DFT results

When Ag3 Ba2 In1 Sb4 in P-4m2, tetragonal is calculated with r2SCAN+rVV10, the mean imaginary part of the interband dielectric function from 800 to 2500 nm is 8.8.

When As1 Bi2 Se1 Y4 in P2/m, monoclinic is calculated with r2SCAN+rVV10, the mean imaginary part of the interband dielectric function from 800 to 2500 nm is 3.9.

We ran r²SCAN on CaNi2Sn in R-3m and found that its mean imaginary part of the interband dielectric function from 800 to 2500 nm is 7.1.

We ran r²SCAN on B1 Bi1 Pd4 in C2/c, monoclinic and found that its mean imaginary part of the interband dielectric function from 800 to 2500 nm is 47.

We ran r²SCAN on Co2 Cu1 Se4 in C2/m, monoclinic and found that its mean imaginary part of the interband dielectric function from 800 to 2500 nm is 23.

We ran r²SCAN on V5CoIr4 in P4/mmm and found that its mean imaginary part of the interband dielectric function from 800 to 2500 nm is 39.

When Zr2AuP in R-3m is calculated with r²SCAN, the mean imaginary part of the interband dielectric function from 800 to 2500 nm is 37.

When Al1 Ga2 Ge2 Rh1 Sc3 in Amm2, orthorhombic is calculated with r²SCAN, the mean imaginary part of the interband dielectric function from 800 to 2500 nm is 17.

When Ag1 Ge2 Pd5 in Immm, orthorhombic is calculated with r²SCAN, the mean imaginary part of the interband dielectric function from 800 to 2500 nm is 40.

We ran r²SCAN on Ga4 Ir5 Y2 in Fmmm, orthorhombic and found that its mean imaginary part of the interband dielectric function from 800 to 2500 nm is 45.

When ZrAuAl2 in Cmcm is calculated with r²SCAN, the mean imaginary part of the interband dielectric function from 800 to 2500 nm is 30.

When Ir1 La6 P2 Se3 in C2/m, monoclinic is calculated with r2SCAN+rVV10, the mean imaginary part of the interband dielectric function from 800 to 2500 nm is 12.

We ran r²SCAN on N1 S1 Sc4 Se2 in P2/m, monoclinic and found that its mean imaginary part of the interband dielectric function from 800 to 2500 nm is 19.

When TiTa3Mn4 in P4/mmm is calculated with r²SCAN, the mean imaginary part of the interband dielectric function from 800 to 2500 nm is 15.

When Sr5Mg4Zn in P4/mmm is calculated with r²SCAN, the mean imaginary part of the interband dielectric function from 800 to 2500 nm is 19.

We ran r²SCAN on As1 La2 Pd3 in Fmmm, orthorhombic and found that its mean imaginary part of the interband dielectric function from 800 to 2500 nm is 27.

We ran r²SCAN on Ag1 Pd3 Sb8 in R-3, rhombohedral and found that its mean imaginary part of the interband dielectric function from 800 to 2500 nm is 43.

We ran r²SCAN on Sc4AuGeO in Cmcm and found that its mean imaginary part of the interband dielectric function from 800 to 2500 nm is 31.

We ran r²SCAN on Ir2 Mo1 Ta1 in I4/mmm, tetragonal and found that its mean imaginary part of the interband dielectric function from 800 to 2500 nm is 20.

We ran r²SCAN on Al1 Ru6 Si5 in Immm, orthorhombic and found that its mean imaginary part of the interband dielectric function from 800 to 2500 nm is 5.4.

When LaRhAg2 in I4/mmm is calculated with r²SCAN, the mean imaginary part of the interband dielectric function from 800 to 2500 nm is 14.

We ran r²SCAN on Ba2LaRh in R3m and found that its mean imaginary part of the interband dielectric function from 800 to 2500 nm is 25.

We ran r²SCAN on Rh1 Sb2 Sc6 in P-62m, hexagonal and found that its mean imaginary part of the interband dielectric function from 800 to 2500 nm is 32.

When Ca1 Ni1 Si2 in R-3m, rhombohedral is calculated with r²SCAN, the mean imaginary part of the interband dielectric function from 800 to 2500 nm is 12.

When Fe2 Ge1 Ti1 in P4/mmm, tetragonal is calculated with r²SCAN, the mean imaginary part of the interband dielectric function from 800 to 2500 nm is 38.

When Al1 Ir5 Ta4 in Pmmm, orthorhombic is calculated with r²SCAN, the mean imaginary part of the interband dielectric function from 800 to 2500 nm is 28.

When In1 P1 Pd5 in P4/mmm, tetragonal is calculated with r²SCAN, the mean imaginary part of the interband dielectric function from 800 to 2500 nm is 44.

When La1 Zn2 in Imma, orthorhombic is calculated with r²SCAN, the mean imaginary part of the interband dielectric function from 800 to 2500 nm is 38.

We ran r²SCAN on Y3PtIn3Sn2 in P-62m and found that its mean imaginary part of the interband dielectric function from 800 to 2500 nm is 18.

We ran r²SCAN on Co2 Fe1 Ir1 in P4/mmm, tetragonal and found that its mean imaginary part of the interband dielectric function from 800 to 2500 nm is 32.

We ran r²SCAN on Zr2Co3Sn in P63/mmc and found that its mean imaginary part of the interband dielectric function from 800 to 2500 nm is 50.

When Pd6Ag5Al in Cmmm is calculated with r²SCAN, the mean imaginary part of the interband dielectric function from 800 to 2500 nm is 28.